Simulation summary

Within RPBE//r2SCAN+rVV10, the removal of one surface atom as GaF3(g) on initially bare GaN(10-10), after adsorbing 18.3 F per nm² (0.99 nm² cell) (remark: not checked against measurements; a rebuilt layer, which a real surface needn't reach; an upper bound) is found to have an E_rem, lowest value among the sites found, any ligands sourced from the surface of 1.24 eV.
C6* chain scission to 2 CCC* on Ir(111) (chain-C6: a chain of bare carbon atoms) was studied in rev-vdW-DF2 (remark: not checked against measurements), where its surface reaction energy ΔE, each adsorbate in its own cell equals 0.77 eV.
Within r2SCAN ΔSCF on r2SCAN+rVV10 geometries, a dried a-SiO₂ slab with a free OH coverage of 1.4 nm⁻² and strained Si exposed at the surface (remark: its lab check passed, but had no case like this; one small patch, and a learned potential made the glass; the surface is metastable, as it has a lower form) is found to have a Si 2p3/2 core ionization energy at an interior site around 5 Å deep (from the vacuum level, calibrated to one experimental peak) of 108.81 eV and an O 1s core ionization energy at an interior site around 5 Å deep (from the vacuum level, calibrated to one experimental peak) of 538.17 eV.
V_O–H complex near the a-SiO₂/a-InGaZnO₄ interface (distance from interface 1 into the amorphous InGaZnO₄: 3.3 Å) was studied in r²SCAN (remark: one site in one model; includes a wider rearrangement of the stack; not checked against measurements), where its binding energy of H relative to a free H atom (positive if bound), charge state +1 before and after binding equals 3.29 eV.
The vacancy–B complex (V(N)–B(Si)) in β-Si₃N₄ (P6₃/m) (charge -1, spin 1/2, on the N site with 3 Si at a mean 1.73 Å, about Cs symmetry, nucleus: N with 3 Si at 1.70 to 1.83 Å, 1.83 Å from the atom with the most spin) was studied in r2SCAN on HSE06 geometries (remark: this charge is never the stable one; in a test radical the isotropic part was over 25% off the all-electron value), where its isotropic part of the nitrogen-14 hyperfine tensor equals 60.1 MHz and its axial part b of the ¹⁴N hyperfine interaction (A∥ = a_iso + 2b) equals 3.32 MHz.
N substituting for one Si atom at a depth of 4.4 Å in Co/Si-terminated CoSi(100) was studied in BEEF-vdW on rescaled rev-vdW-DF2 geometries (remark: the same calculation in rev-vdW-DF2 missed its lab check on pure metals; the clean slab may be magnetic), where its substitution energy E_sub with NH₃ gas minus 3/2 H₂ as the N reservoir and solid Si as the Si reservoir equals 4.58 eV.
Within r2SCAN+rVV10, the reaction Zn(C2H5)* + F* → Zn vacancy + ZnF(C2H5)(g) at a top Zn atom (originally bonded to 5 F) on ZnF₂(110) surface (A = 1.65 nm² per surface cell) (remark: not checked against measurements; a state may be metastable) is found to have an E_des of the etch product of 2.61 eV.
Within r2SCAN+rVV10, Sn(NMe2)4 adsorbed on fluorinated monoclinic HfO2(001), with 7.6 bridging F per nm² (molecular adsorbate, areal density 0.95 nm⁻²) (remark: one of several forms of this termination; the surface is metastable, as it has a lower form) is found to have a d_min(N_ads-Hf_surf) of 2.27 Å, a d_min(Sn_ads-O_surf) of 2.15 Å, a maximum change in Sn–N bond length upon adsorption of 0.240 Å, a maximum change in C–N bond length upon adsorption of 0.036 Å and a maximum change in C–H bond length upon adsorption of -0.015 Å.
the Zr + Pt system (two neutral atoms in free space) (lowest-energy electronic state found) was studied in scalar-relativistic r2SCAN, where its HOMO energy at 1.4 Å equals -3.07 eV, its HOMO energy at 1.5 Å equals -3.21 eV, its HOMO energy at 1.6 Å equals -3.33 eV, its HOMO energy at 1.8 Å equals -3.54 eV and its HOMO energy at 2 Å equals -3.81 eV.
Within r2SCAN-D4//ωB97X-D3(BJ), the gas-phase ion-pair formation e⁻ + HfCl(NH2) → Hf(NH2)⁺ + Cl⁻ + e⁻ (remark: not checked against measurements; the spin-orbit correction may lower a closed shell slightly too much) is found to have a 0 K thermochemical threshold energy of 7.95 eV.
Within HSE06, the nitrogen-on-oxygen substitutional defect in InGaZnO₄ (amorphous) (mean over 5 sites with 1 In + 1 Ga + 2 Zn around the defect's anion, Fermi level at the conduction band minimum, against ½N2 and ½O2) (remark: a learned potential made the glass; not checked against measurements, and a related check on crystals missed) is found to have a ΔEf (charge -1) of 3.87 eV.
the gas-phase dissociative ionization e⁻ + GeMe3(NSi2H6) → GeMe2(NSi2H6) + CH3⁺ + 2 e⁻ was studied in B2GP-PLYP-D3(BJ)//ωB97X-D3(BJ) (remark: not checked against measurements), where its 0 K thermochemical threshold energy equals 13.16 eV.
Within ωB97X-D3(BJ), gaseous FeS⁺ (sextet, cation of: iron monosulfide) (remark: a ground state's spin is unsure) is found to have a zero-point vibrational energy of 0.030 eV and a vibrational constant ωe of 488 cm^-1.
Within PBE0-D3(BJ), the gas-phase reaction SiH2Br2 + NH3 → SiHBr2(NH2) + H2 is found to have a modulus of the imaginary harmonic frequency of the transition structure of 1490 cm^-1, a transition-state N-H bond length (bond being broken) of 1.255 Å, a transition-state Si-H bond length (bond being broken) of 1.774 Å, a forming H-H bond length in the transition state of 1.093 Å and an interatomic distance between silicon and nitrogen in the transition state, for the bond that forms of 1.837 Å.
An Al atom (bonded to 3 O at 1.80 to 1.83 Å and 1 As at 2.41 Å; 1.3 Å into the amorphous Al2O3 from the interface) in a stack of Al₂O₃ on GaAs(001) with As termination was studied in HSE06 ΔSCF (remark: atoms' shifts narrowly missed their lab check; one small model of the interface; the frozen core made Al's shifts 12% off in test molecules), where its Al 2p core-level shift with respect to the mean binding energy in the a-Al₂O₃ interior equals -0.55 eV.
a complex of one oxygen vacancy and one added nitrogen atom near the boundary between an amorphous Al₂O₃ film and bixbyite-phase In₂O₃(001) (distance from interface 1 into the amorphous Al₂O₃: 0.1 Å) was studied in TASK (remark: one site in one model; includes a wider rearrangement of the stack; the same calculation in HSE06 missed its lab check), where its EV-referenced ε(+3/+2) of bixbyite In₂O₃ equals 0.75 eV and its EV-referenced ε(+2/-1) of bixbyite In₂O₃ equals 1.44 eV.
Within r2SCAN-D4//ωB97X-D3(BJ), the gas-phase ion-pair formation e⁻ + Ir(C5Me5)(cod) → Ir(C5Me5)⁻ + cod⁺ + e⁻ (cod: 1,5-cyclooctadiene) (remark: not checked against measurements) is found to have a 0 K thermochemical threshold energy of 12.45 eV.
the formation of MoNCl₂* and Cl* from MoNCl₃* on the Mo/N-terminated β-Mo₂N(001) slab was studied in RPBE//rev-vdW-DF2, where its transition-state energy relative to the adsorbed reactant equals 0.18 eV.
the NH₂/CoSi₂(111) adsorption system, bare substrate with Si-Co-Si trilayer termination (molecular adsorbate, areal density 0.91 nm⁻²) was studied in vdW-DF2 (remark: not checked against measurements), where its binding energy to the surface (negative if bound) equals -2.91 eV.
Within r2SCAN on HSE06 geometries, the vacancy–O complex (V(Al)–O(N)) in wurtzite AlN (0 charge state, spin-1, near-Cs symmetry) is found to have a spin population summed over all Al atoms of 0.00 electrons, a spin population summed over all N atoms of 2.00 electrons and a spin population summed over all O atoms of 0.00 electrons.
Within PBEsol, C in an interstitial site at the mixed dislocation with b = (1/2)⟨111⟩ and a 71° angle between line and Burgers vector in cubic Mo (Im3̄m) (b = 1/2⟨111⟩, ξ ∥ ⟨111⟩, (110) glide plane, defect repeated periodically every 8.1 Å along the line) is found to have a nearest-neighbor distance of C in the bulk of 1.95 Å and a Löwdin partial charge of C in bulk material of -0.71 e.
Within HSE06, O on N's site in BN (F-43m) (charge 0, spin 1/2, about Td symmetry, nucleus: N with 4 B at 1.56 to 1.57 Å, 3.88 Å from the atom with the most spin, mean of 12 alike) (remark: this charge is never the stable one; may not be the lowest state of this charge; not fully relaxed; the cell is far too small for this state) is found to have an isotropic part of the nitrogen-14 hyperfine tensor of 12.2 MHz, an axial part b of the ¹⁴N hyperfine interaction (A∥ = a_iso + 2b) of 0.01 MHz, a quadrupolar coupling constant CQ for nitrogen-14 of 0.05 MHz, a spin-up minus spin-down electron count in the atom's Voronoi cell of 0.004 electrons and a s-projected spin magnetization within the atom's PAW sphere of 0.004 electrons.
gaseous TeO2Cl (name: chlorodioxotellurium) was studied in ωB97M-V//ωB97X-D3(BJ), where its O 2p character of the excess-electron orbital in the relaxed anion equals 69 %, its Te 5s character of the excess-electron orbital in the relaxed anion equals 9 %, its Te 5p character of the excess-electron orbital in the relaxed anion equals 9 %, its Cl 3p character of the excess-electron orbital in the relaxed anion equals 8 %, its fraction of the relaxed anion's excess-electron orbital outside the occupied free-atom shells equals 5 % and its r.m.s. radius of the attached electron's orbital in the geometry-optimised anion equals 1.9 Å.
the gas-phase reaction MoO₂Cl(NH₂)⁻ → MoO₂Cl⁻ + NH₂ was studied in ωB97M-V//ωB97X-D3(BJ) (remark: not checked against measurements; a structure keeps a stray imaginary mode; a ground state's spin is unsure), where its reaction energy for dissociation at 0 K equals 3.27 eV.
the 180° domain wall on (11-20) in wurtzite ZnO (the armchair inversion boundary, at -1% biaxial strain across the polar axis) was studied in r2SCAN+rVV10 (remark: this method missed its lab check), where its excess thickness due to the domain wall equals 9 pm.
Within harmonic transition-state theory on RPBE//rev-vdW-DF2, the reaction Ti(Cp)* → Ti(cyclo[CCHCHCHCH])* + H* on Al-terminated Al3Ti(110) is found to have a log10 of the forward rate coefficient in s⁻¹ at 200 °C of -6.2, a log10 of the forward rate coefficient in s⁻¹ at 300 °C of -3.0, a log10 of the forward rate coefficient in s⁻¹ at 400 °C of -0.7 and a log10 of the reverse reaction rate per site in s⁻¹ at unit coverages and 300 °C of 4.8.
Within PBEsol + dilute-defect thermodynamics, an Al vacancy in orthorhombic NiAl₃ (Pnma) (Wyckoff multiplicity 8, site symmetry 1) (remark: the same calculation in r2SCAN missed its lab check on diffusion in compounds) is found to have an effective formation energy at 300 °C in the stoichiometric crystal of 1.60 eV, an E_f^eff (300 °C, 0.2 at.% excess Al) of 1.95 eV and an E_f^eff (300 °C, 0.2 at.% excess Ni) of 1.34 eV.
A top Ga atom (originally bonded to 5 F) carrying 1 HCOO (the surface has 1 F fewer) on GaF₃(011̄2), fivefold site (A = 2.01 nm² per surface cell) was studied in r2SCAN+rVV10, where its Bader charge q of the gallium atom equals 2.22 e, its sum of the Bader charges of the ligands equals -0.62 e, its outward displacement Δz of the gallium atom equals 0.20 Å, its shortest bond distance from the Ga atom to the surface equals 1.88 Å and its number of bonds anchoring the gallium atom to the surface that remain equals 5.
Within rev-vdW-DF2, the reaction Ni(EtCp)* + H* → Ni* + EtCpH* on Ni/Si-terminated NiSi(111) (EtCpH: 1-ethylcyclopentadiene) (remark: the saddle is only one stage's, and another may be higher; DFT didn't follow the whole path) is found to have a breaking Ni-C bond distance at the TS of 2.78 Å, a C-H separation at the saddle point for the nascent bond of 1.11 Å, a modulus of the imaginary harmonic frequency of the transition structure on a rigid slab of 137 cm^-1, a Bader charge on the adsorbate in the transition state (net) of -0.37 e and a zero-point vibrational energy correction to the forward reaction barrier of 0.06 eV.
Within HSE06 on r2SCAN geometries, an O atom (bonded to 2 In and 1 Ga; 3.20 Å from the defect) at interstitial H (charge +1; as a hydroxyl; nearest metals In at 2.6 Å, In at 2.6 Å, In at 3.0 Å, In at 3.1 Å and In at 3.2 Å) in amorphous In-Ga-Zn-O (In:Ga:Zn = 10:1:1) (remark: such values missed their lab check; a learned potential made the glass; includes a lasting rearrangement of the glass) is found to have a ¹⁷O C_Q of 5.66 MHz.
gaseous PtOF⁻ (triplet, anion of: fluorooxoplatinum) was studied in PBE0-D3(BJ)//ωB97X-D3(BJ) (remark: the singlet is spin-contaminated, so the true gap is probably about twice this), where its ΔE(triplet → singlet) excluding zero-point energy equals 0.32 eV.
Co adatom on freestanding pristine 1H-WSe₂ monolayer, biaxially stretched by 2% was studied in HSE06+rVV10 on r2SCAN+rVV10 geometries (remark: not checked against measurements), where its penetration barrier through the sheet from the most stable site equals 1.10 eV.